First-principles data

With rev-vdW-DF2, we obtain for ordered Ge$_{0.25}$Sn$_{0.75}$S$_{1.75}$Te$_{0.25}$ (P3m1) a D(E) averaged from about 0.4 eV below to about 0.4 eV above E$_F$ of 0.219 states/eV per atom.